First-principles data

Q: What does PBEsol give for HgAl4As4Se (space group R3m) (on the lattice of HgGa4As4Se)?
A: The hole mass (harmonic mean over directions) is 0.242 m_e.